Computed values

crystal	symmetry	method	remark	magnetic moment [μB/atom]
trigonal intermetallic CsYHg2Cd2	P-3m1, no. 164	DFT (r2SCAN)	-	0.00
NaGeP	R3m	DFT (r2SCAN)	-	0.00
Li3SrAlTe4	Pnma	DFT (r2SCAN)	-	0.00
tetragonal intermetallic LiSn3	I4/mmm, no. 139	DFT (r2SCAN)	-	0.00
orthorhombic intermetallic LaNi2	Cmmm, no. 65	DFT (r2SCAN)	the magnetic order is undecided	0.00
trigonal lithium iridium hydride Li4IrH3	P-3m1, no. 164	DFT (r2SCAN)	-	0.01
tetragonal chromium bromide CrBr2	P4_2/mnm, no. 136	r²SCAN+rVV10	-	1.33
InGa3Se4	Pm	r²SCAN+rVV10	-	0.00
trigonal lithium titanium phosphide Li2TiP2	P-3m1, no. 164	DFT (PBEsol)	-	0.00
trigonal silver niobium sulfide AgNb2S4	P3m1, no. 156	rev-vdW-DF2	-	0.00
monoclinic cesium zirconium selenide Cs2Zr3Se6	Cm, no. 8	r²SCAN+rVV10	-	0.00
monoclinic silver titanium sulfide AgTi4S8	P2/m, no. 10	r²SCAN+rVV10	-	0.00
monoclinic sodium thallium thorium telluride NaTl3Th2Te6	C2/m, no. 12	r²SCAN+rVV10	-	0.00
monoclinic sodium aluminum molybdenum oxide NaAlMo2O8	C2/c, no. 15	DFT (r2SCAN)	-	0.00
hexagonal intermetallic Rb2Pt	P6_3/mmc, no. 194	r²SCAN+rVV10	-	0.00
monoclinic Ge2SeTe	P2_1/c, no. 14	r²SCAN+rVV10	-	0.00
orthorhombic intermetallic ScZrTi2Ni2	Pmc2_1, no. 26	DFT (r2SCAN)	-	0.00
monoclinic aluminum tungsten oxide AlWO4	C2/m, no. 12	r²SCAN+rVV10	-	0.00
orthorhombic strontium rhenium nitride Sr3ReN4	Fmm2, no. 42	DFT (r2SCAN)	-	0.00
orthorhombic lead lutetium copper sulfide PbLuCuS3	Cmcm, no. 63	r²SCAN+rVV10	-	0.00
tetragonal rubidium magnesium bromide RbMgBr3	P4/mbm, no. 127	r²SCAN+rVV10	-	0.00
orthorhombic barium bismuth arsenide Ba2BiAs2	Immm, no. 71	r²SCAN+rVV10	-	0.00
orthorhombic rubidium lithium vanadium oxide Rb2LiVO4	Cmc2_1, no. 36	DFT (r2SCAN)	-	0.00
Be2BC	P-3m1	DFT (r2SCAN)	-	0.00